3R-molybdenum(IV) sulfide, +2% uniaxial strain along [0001] by r2SCAN+D3(BJ) -> wavenumber of the lowest-lying optical phonon at the Brillouin zone centre (negative if imaginary) 287.9 cm⁻¹, orientation-averaged phonon thermal conductivity at 300 K 68.45 W m-1 K-1, lattice thermal conductivity perpendicular to the c axis at 300 K 101.6 W m-1 K-1, lattice thermal conductivity parallel to c (300 K) 2.121 W m-1 K-1, mean κ_lat of the monoisotopic crystal at T = 300 K 80.85 W m-1 K-1; vs measured: unstrained MoS2 (P63/mmc): thermal conductivity 52 W/(m K) (298 K, few-layer), thermal conductivity 52 W/(m K) (in the basal plane, 298 K, few-layer, laser-power-dependent Raman); unstrained MoS2 (phase not stated): thermal conductivity 4.75 W/(m K) (along c, 298 K, bulk, approximate value)
Ba₂LaTaO₆ in C2/m, -3% biaxial strain in the (001) plane by r²SCAN -> wavenumber of the lowest-lying optical phonon at the Brillouin zone centre (negative if imaginary) 94.45 cm⁻¹, average high-frequency dielectric constant 4.353, zero-frequency electronic refractive index (directional average) 2.086
Pt2AuZn3 in P4/mmm, at 4.5 GPa by HSE -> wavenumber of the lowest-lying optical phonon at the Brillouin zone centre (negative if imaginary) 49.89 cm⁻¹
stannic sulfide in Fd3̄m by GGA-PBEsol -> wavenumber of the lowest-lying optical phonon at the Brillouin zone centre (negative if imaginary) 57.52 cm⁻¹, refractive index difference ne − no 0.000; vs measured: SnS2 (CdI2 type, P-3m1): size of the birefringence 0.69 (single crystal, at 690 nm)
Pt2AgAu5 in I4/mmm, -3% uniaxial strain along [110] by EAM (force field) -> wavenumber of the lowest-lying optical phonon at the Brillouin zone centre (negative if imaginary) 43.44 cm⁻¹
TiV₂Ga₃ in Cmmm by HSE -> wavenumber of the lowest-lying optical phonon at the Brillouin zone centre (negative if imaginary) 178.3 cm⁻¹
CrB in Cmcm, +3.6% shear strain between [100] and [010] by GGA-PBEsol -> wavenumber of the lowest-lying optical phonon at the Brillouin zone centre (negative if imaginary) 284.3 cm⁻¹
Ba₃Y in P6̄m2 by HSE -> wavenumber of the lowest-lying optical phonon at the Brillouin zone centre (negative if imaginary) 20.38 cm⁻¹